| Crystal | Symmetry | System | Method | Remark | Calculated bandgap [eV] | observed |
|---|---|---|---|---|---|---|
| K2Pd3Te4 | Fmmm | - | hybrid DFT (HSE06) | - | 0.83 | - |
| Be2CuAlTe4 | I-42m | - | DFT (PBEsol) | - | 1.44 | - |
| HgCd5S4Te2 | R3 | - | HISS | - | 1.47 | - |
| Li6OTe2 | Fm-3m | - | DFT (r2SCAN) | - | 1.74 | - |
| PbP | P-3m1 | - | TASK | - | 0.00 | - |
| sodium ozonide | P21 | uniaxial [001] strain of -1% | hybrid DFT (HSE06) | doubtful: it relaxed to a cell whose proportions differ from the given one's by over 8% | 0.00 | - |
| o-hafnium dioxide | Pca21 | -1% (001) biaxial strain | r²SCAN0 | - | 7.15 | unstrained HfO2 (phase not stated): band gap = 5.68 eV (approximate value) |
| AlW3 | P4/mmm | - | LAK | - | 0.00 | - |
| InGa3Te2Se2 | R3m | - | HSE06+D3(BJ) | - | 0.83 | - |
| LaCu2Zn3 | P6/mmm | - | hybrid DFT (HSE06) | - | 0.00 | - |
| Ge3N4 | I-43d | - | M06-SX | - | 4.04 | - |
| TaCo | Pm-3m | - | optB86b-vdW | not the ground state | 0.00 | - |
| Sr3Y2O6 | I4/mmm | - | r²SCAN+D3(BJ)-ATM | - | 3.23 | - |
| CdGaAlSSe3 | P1 | -2% (001) biaxial strain | AM05 | - | 2.01 | - |
| Bi4S4I3Cl | Cm | using the Bi4Se4I3Cl cell parameters | SCAN0 | - | 2.89 | - |
| Cd2Ga2O5 | R3m | using the Zn2Ga2O5 cell parameters | hybrid DFT (HSE06) | - | 1.91 | - |
| CaAuF5 | P-1 | -1% (001) biaxial strain | hybrid DFT (HSE06) | - | 4.57 | - |
| ZrCu2Ga | Fm-3m | uniaxial [111] strain of -1.5% | r²SCAN+rVV10+SOC | - | 0.00 | - |
| GaAl2P2As | P3m1 | at 0.5 GPa | TASK | - | 2.30 | - |
| Sn3SiO8 | Cmmm | - | hybrid DFT (HSE06) | - | 3.23 | - |
| Ra2MgSeO6 | Fm-3m | - | LAK | - | 1.38 | - |
| MgCd2SSe2 | P3m1 | - | B3LYP | - | 1.35 | - |
| Pb7SnTe8 | P4/mmm | - | hybrid DFT (HSE06) | - | 0.79 | - |
| YZr3 | P4/mmm | - | HSE12 | - | 0.00 | - |
| calcium zirconium oxide | R3c | - | MS-B86bl | - | 4.74 | - |
| CoNiAl2 | Pmc21 | - | DFT (PBEsol) | - | 0.00 | - |
| strontium metavanadate | C2/m | - | DD-r²SCANH+SOC | - | 5.94 | - |
| Ca5MgGe2O2 | Imm2 | - | HISS | - | 0.34 | - |
| MgHgSn2As3P | P1 | +1.5% (001) biaxial strain | hybrid DFT (HSE06) | - | 0.55 | - |
| wurtzite CdSe | P63mc | +1.5% uniaxial strain along [11-20] | TPSSh | - | 1.37 | unstrained CdSe (hexagonal, P63mc): band gap = 1.7 eV |
| SrB2PtO6 | R-3 | at 4 GPa | DFT-LDA | - | 2.27 | - |
| HgMg3TeSe3 | R3m | - | DFT-LDA | - | 0.97 | - |